DFT results

[DFT (LDA)] (Zn, Zr)-codoped w-GaN with Zn on 4.17% and Zr on 4.17% of cation sites, cell and ions relaxed to zero stress, one Ga₄₄Zn₂Zr₂N₄₈ SQS cell, single ferroelectric domain (remark: not checked against measurements): elastic constant C11 = 346 GPa, elastic constant C12 = 140 GPa, elastic constant C13 = 108 GPa, elastic constant C33 = 374 GPa, elastic constant C44 = 89 GPa